- ordered Hf0.8Ti0.2C (space group C2/m), (100) surface plane, slab thickness = 18.6 Å: PBEsol vacuum work function 3.80 eV